Stillinger-Weber (force field) predicts that a nanosheet of W$_{2}$MoTeS$_{2}$Se$_{3}$ has a mixing energy relative to isostructural W$_{2}$MoS$_{3}$Se$_{3}$ and W$_{2}$MoTe$_{3}$Se$_{3}$ sheets of 33.74 meV atom⁻¹.